Simulation summary

crystal & system & theory & remark & C_Q(⁶⁷Zn) [MHz] \\
\hline
amorphous InGaZnO₄ generated with a cooling rate of 3 K/ps & Zn atom (bonded to 4 O; 2.54 Å from the defect) at interstitial H (charge +1; as a hydroxyl; nearest metals Ga at 2.3 Å, Zn at 2.4 Å, Zn at 2.5 Å, Ga at 2.6 Å and Zn at 3.2 Å) & LAK on r2SCAN geometries & such values missed their lab check; a learned potential made the glass & 29.3 \\